{"compound": "GeBi2S2Te2", "system": "sheet, +0.5% biaxial strain in its plane", "method": "PBEsol", "E_vac − E_F [eV]": 5.31}
{"compound": "Au1 Ga1 S1 Se1", "system": "2D slab", "method": "PBE+D4", "remark": "doubtful", "E_vac − E_F [eV]": 5.40}
{"compound": "Re1 S1 Se1", "system": "2D slab", "method": "PBEsol", "remark": "doubtful", "E_vac − E_F [eV]": 4.30}
{"compound": "Re2 S4 Se2 V1", "system": "2D slab, +4% biaxial strain in its plane", "method": "rev-vdW-DF2", "remark": "doubtful", "E_vac − E_F [eV]": 4.41}
{"compound": "Mo1 Re1 S6 W1", "system": "2D slab", "method": "r²SCAN", "E_vac − E_F [eV]": 4.33}
{"compound": "Nb1 S4 Sn1", "system": "2D slab", "method": "LDA", "E_vac − E_F [eV]": 5.80}
{"compound": "Hf1 Nb1 Se4", "system": "2D slab, on the lattice of HfVSe4", "method": "PBE", "E_vac − E_F [eV]": 4.96}
{"compound": "tantalum disulfide (TaS₂)", "system": "2D slab", "method": "MS2", "E_vac − E_F [eV]": 6.06}
{"compound": "ordered W₀.₅Mo₀.₅Te₂", "system": "2D slab, -1% uniaxial strain along a shortest lattice vector", "method": "PBE", "E_vac − E_F [eV]": 4.33}
{"compound": "NbS2", "system": "sheet", "method": "r2SCAN+rVV10", "E_vac − E_F [eV]": 6.23}
{"compound": "ZrSnS2Se2", "system": "sheet, +2% uniaxial strain along a shortest lattice vector", "method": "PBE", "remark": "doubtful", "E_vac − E_F [eV]": 6.21}
{"compound": "Ni1 S5 V2", "system": "2D slab", "method": "PBE", "E_vac − E_F [eV]": 5.70}
{"compound": "S2 Si1 Ta2", "system": "2D slab", "method": "PBE+rVV10L", "E_vac − E_F [eV]": 5.08}
{"compound": "Re1 Se1 Te1", "system": "2D slab, on the lattice of WSeTe", "method": "PBEsol", "E_vac − E_F [eV]": 4.28}
{"compound": "PtSeTe", "system": "sheet, +0.5% biaxial strain in its plane", "method": "PBE+SOC", "remark": "doubtful", "E_vac − E_F [eV]": 4.91}
{"compound": "Hf1 S4 V1", "system": "2D slab", "method": "r²SCAN", "E_vac − E_F [eV]": 6.24}
{"compound": "Cr1 Nb1 Te4", "system": "2D slab", "method": "PBEsol", "E_vac − E_F [eV]": 4.73}
{"compound": "Ge1 Sb2 Se2 Te2", "system": "2D slab, on the lattice of SnSb2Se2Te2", "method": "PBE", "remark": "doubtful", "E_vac − E_F [eV]": 5.23}
{"compound": "Se4 Ta1 W1", "system": "2D slab, +4.8% uniaxial strain along a shortest lattice vector", "method": "r²SCAN", "E_vac − E_F [eV]": 5.48}
{"compound": "S2 Sn1 Te2 Zr1", "system": "2D slab", "method": "rev-vdW-DF2", "remark": "doubtful", "E_vac − E_F [eV]": 4.51}
{"compound": "In2 S1 Te2", "system": "2D slab", "method": "PBE", "E_vac − E_F [eV]": 5.22}
{"compound": "Ti4S4Te3Se", "system": "sheet, +4.8% biaxial strain in its plane", "method": "PBEsol", "E_vac − E_F [eV]": 4.89}
{"compound": "nickel oxide (NiO)", "system": "2D slab, on the lattice of CuO", "method": "HSE06", "remark": "doubtful: this k-mesh is coarse for a metal", "E_vac − E_F [eV]": 5.16}
{"compound": "vanadium disulfide (VS₂)", "system": "2D slab", "method": "revPBE", "E_vac − E_F [eV]": 5.44}